Within r2SCAN+D3(BJ), C substituting for N (site 4 of 4) in α-Si3N4 in P31c (1 in 16) is found to have a net spin moment of the cell of 1 μB and a largest spin moment on one atom of 0.390 μB.
Within DFT (PBE), substitutional silicon on the antimony site (Si_Sb) in a sheet of Sb₂Te₃ (12.5% Si-doped) is found to have a work function of 4.8 eV.
A neutral germanium-on-silicon antisite (Ge_Si) (next to 5 Si and 5 W) in orthorhombic W₃Ge₂Si₄ in Fmm2, #42 (27-atom host supercell) was studied in DFT (PBE), where its density of states within about 0.4 eV of the Fermi level equals 0.191 states/eV per atom.
The (110) surface of tetragonal CoAu intermetallic in P4/mmm, #123 (9.8-Å-thick slab) was studied in DFT (PBE), where its surface energy equals 1.3 J/m².
A neutral aluminum-on-copper antisite (Al_Cu) in rhombohedral AlCu intermetallic in R-3m, #166 (32-atom host supercell) was studied in DFT (PBE), where its mean outward shift of the defect site's first shell of neighbours equals 0.025 Å and its largest shift of a host atom equals 0.080 Å.
Within DFT (PBE), a neutral O vacancy (next to 3 La and 1 Y) in LaYO3 in P21/m (30-atom cell, from the pure elements) (remark: doubtful: it includes the strain energy of another functional's geometry) is found to have a defect formation energy of 6.5 eV.
A neutral antimony-on-tellurium antisite (Sb_Te) (next to 3 Ge and 3 Te) in trigonal GeSb₂Te₄ (28 atoms per supercell, pure elements as reference) was studied in DFT (LDA) (remark: doubtful: it includes the strain energy of another functional's geometry), where its defect formation energy equals 0.4 eV.
Within MACE-MPA-0+D3(BJ) (machine-learned potential), Sn2GeSiO8 in Pmmm is found to have an energy of formation of -2.1 eV per atom.
cubic YHg intermetallic in Pm-3m, #221 was studied in DFT (LDA) (remark: doubtful), where its density of states within about 0.4 eV of the Fermi level equals 0.955 states/eV per atom.
Within r2SCAN+rVV10, the (010) surface of monoclinic tungsten carbide W₆C₅ in C2/m, #12 (9.1-Å-thick slab) (remark: doubtful: it includes the strain energy of another functional's geometry) is found to have a surface energy of 3.2 J/m².
Within DFT (PBEsol), the (010) surface of orthorhombic tungsten molybdenum silicide WMoSi₄ in Cmmm, #65 (11.8-Å-thick slab) is found to have a density of states within about 0.2 eV of the Fermi level of 0.415 states/eV per atom.
Within DFT (PBEsol), the (0001) surface of geikielite (MgTiO₃) in R-3, #148 (4.6-Å-thick slab) is found to have an ionization potential of 5.0 eV.